| formula | case | method | remark | segregation energy ΔE_seg from a bulk Cu substitutional site (negative if bound) [eV] |
|---|---|---|---|---|
| Zr at the Σ9 (221)[1-10] symmetric tilt grain boundary in fcc Cu | substituting for Cu 1.6 Å from the boundary plane, one solute atom per 0.77 nm² | r2SCAN | this method missed its lab check | -0.39 |